DFT results

Compound  Case  Method  Remark  Isotropic ¹¹⁵In hyperfine coupling a [MHz]  Axial ¹¹⁵In hyperfine coupling b (A∥ = a + 2b) [MHz]
cubic indium(III) oxide  Mo replacing In neighboring an interstitial F atom, charge +1, spin 1/2, on the In site with 6 O at a mean 2.19 Å, about C1 symmetry, nucleus: In with 6 O at 2.12 to 2.25 Å, 3.37 Å from the atom with the most spin  PBEsol on HSE06 geometries  the isotropic part lacks core polarization  133  2.41